Calculated properties

1. reaction Zn(C2H5)2(g) + 1/2 [RhCl(CO)2]2(g) → Rh(s) + Zn(C2H5)Cl(g) + 1/2 C2H4(g) + 1/2 C2H6(g) + 2 CO(g): ωB97M-V with measured sublimation enthalpies (remark: this method missed its lab check) ΔH_r at 298 K -0.49 eV
2. the reaction MoO2(acac)2(g) + 3 H2O(g) → Mo(s) + 1/2 C2H4(g) + 9 HCHO(g), acac: acetylacetonate: ωB97M(2) with measured sublimation enthalpies (remark: the same calculation in ωB97M-V missed its lab check) ΔH_r at 298 K 10.64 eV
3. the reaction Ru(EtCp)2(g) + 4 chd(g) → Ru(s) + 19/3 C6H6(g) + 6 H2(g), chd: 1,3-cyclohexadiene: ωB97M(2) with measured sublimation enthalpies (remark: the same calculation in ωB97M-V missed its lab check) ΔH_r at 298 K 0.42 eV
4. reaction IrCp(CO)2(g) + 29/4 O2(g) → Ir(s) + 7 CO2(g) + 5/2 H2O(g): ωB97M-V with measured sublimation enthalpies (remark: this method missed its lab check) ΔH_r at 298 K -32.46 eV